{"formula": "MgRu2Ge2(100) surface", "sg": "I4/mmm", "case": "d_slab = 6.3 Å", "xc": "r2SCAN meta-GGA", "work function [eV]": 4.47}
{"formula": "Co4AgSe8(001) surface", "sg": "F-43m", "case": "d_slab = 10.0 Å", "xc": "r2SCAN meta-GGA", "work function [eV]": 5.48}
{"formula": "2H-VS2", "sg": "P63/mmc", "case": "sheet, 4 layers", "xc": "r2SCAN+rVV10", "work function [eV]": 5.95}
{"formula": "Mg2Ga", "sg": "P63/mmc", "case": "(10-10) surface, 10.8 Å film", "xc": "r2SCAN meta-GGA", "work function [eV]": 3.91}
{"formula": "Ta2Co2AlSb(110) surface", "sg": "I-42d", "case": "d_slab = 10.2 Å", "xc": "optPBE-vdW", "work function [eV]": 4.48}
{"formula": "Sc5RhAu4(110) surface", "sg": "P4/mmm", "case": "d_slab = 7.0 Å", "xc": "DFT-LDA", "work function [eV]": 3.41}
{"formula": "HfZrCuSi4", "case": "(001)-oriented film, ~7 Å thick, indexed on the ordered crystal's axes, outermost Cu replaced by Au", "xc": "SG4", "work function [eV]": 4.37}
{"formula": "Ti3Cu4Si2(10-10) surface", "sg": "P-62m", "case": "d_slab = 5.2 Å", "xc": "AM05", "work function [eV]": 3.37}
{"formula": "Pd6AuZn2", "case": "(010)-oriented film, ~11 Å slab cut parallel to {001} of the tetragonal parent structure, with Ni occupying the outermost Pd sites", "xc": "r2SCAN meta-GGA", "remark": "doubtful", "work function [eV]": 4.41}
{"formula": "Pd3Au4Cu(010) surface", "sg": "C2/m", "case": "d_slab = 8.0 Å", "xc": "r2SCAN meta-GGA", "work function [eV]": 5.25}
{"formula": "CoNi2Si6(100) surface", "sg": "C2/m", "case": "d_slab = 7.6 Å", "xc": "DFT (PBEsol)", "work function [eV]": 4.96}
{"formula": "PdAuIn(11-20) surface", "sg": "R-3m", "case": "d_slab = 8.8 Å", "xc": "rev-vdW-DF2", "work function [eV]": 4.63}
{"formula": "YCoSn(100) surface", "sg": "Pnma", "case": "d_slab = 14.4 Å", "xc": "r2SCAN+rVV10", "work function [eV]": 4.39}
{"formula": "TaWMo2", "case": "(010)-oriented film, ~9 Å thick, indexed on the ordered crystal's axes, outermost Mo replaced by Nb", "xc": "DFT (PBEsol)", "work function [eV]": 4.72}
{"formula": "ScNb2B4(010) surface", "sg": "Immm", "case": "d_slab = 6.7 Å", "xc": "DFT (PBEsol)", "work function [eV]": 4.23}
{"formula": "ScZr4Cu(110) surface", "sg": "P4/mmm", "case": "d_slab = 6.7 Å", "xc": "DFT (PBEsol)", "work function [eV]": 3.67}
{"formula": "Y3AuAl3Si2(10-10) surface", "sg": "P-62m", "case": "d_slab = 12.0 Å", "xc": "DFT-LDA", "work function [eV]": 3.11}
{"formula": "Ti2Pd3Ag(101) surface", "sg": "P4/mmm", "case": "d_slab = 11.0 Å", "xc": "HSE06 hybrid DFT", "work function [eV]": 4.12}
{"formula": "U2N3", "sg": "P-3m1", "case": "(0001) surface, 11.3 Å film", "xc": "r2SCAN meta-GGA", "work function [eV]": 4.06}
{"formula": "ordered Ge2.5Si1.5C(010) surface", "sg": "Imm2", "case": "d_slab = 3.6 Å", "xc": "DFT-LDA", "work function [eV]": 4.53}
{"formula": "MnFeCoNi", "sg": "I-4m2", "case": "(100) surface, 5.2 Å film", "xc": "HSEsol", "work function [eV]": 4.36}
{"formula": "MnCoPtGa", "case": "(110)-oriented film, thickness ~8 Å, Fe replacing the outermost Co atoms", "xc": "SOGGA", "work function [eV]": 4.75}
{"formula": "Pd4AuIn(100) surface", "sg": "C2/m", "case": "d_slab = 8.4 Å", "xc": "r2SCAN+SOC", "work function [eV]": 4.60}
{"formula": "BaIr2In5(100) surface", "sg": "Immm", "case": "d_slab = 4.3 Å", "xc": "r2SCAN meta-GGA", "work function [eV]": 3.21}
{"formula": "BaSrRhO3(100) surface", "sg": "C2/m", "case": "d_slab = 19.6 Å", "xc": "HSE12s", "remark": "doubtful", "work function [eV]": 3.13}
{"formula": "CrNi5", "sg": "P4/mmm", "case": "(101) surface, 9.5 Å film", "xc": "HSE06 hybrid DFT", "remark": "doubtful", "work function [eV]": 4.09}
{"formula": "Sr2In3Bi2(110) surface", "sg": "C2/m", "case": "d_slab = 14.2 Å", "xc": "HSE06 hybrid DFT", "work function [eV]": 3.23}
{"formula": "LaFeCN(100) surface", "sg": "P4/nmm", "case": "d_slab = 9.0 Å", "xc": "BLYP", "work function [eV]": 2.23}
{"formula": "Nb4Mo3Cr", "sg": "P4/mmm", "case": "(110) surface, 4.5 Å film", "xc": "DFT (PBEsol)", "work function [eV]": 4.47}
{"formula": "ZrInSb2(010) surface", "sg": "Amm2", "case": "d_slab = 5.9 Å", "xc": "r2SCAN meta-GGA", "work function [eV]": 4.23}
{"formula": "Sc3CoIn2(110) surface", "sg": "P4/mmm", "case": "d_slab = 4.5 Å", "xc": "r2SCAN meta-GGA", "work function [eV]": 3.79}
{"formula": "L12 PtNi3(111) surface", "sg": "Pm-3m", "case": "d_slab = 4.2 Å", "xc": "r2SCAN meta-GGA", "work function [eV]": 5.07}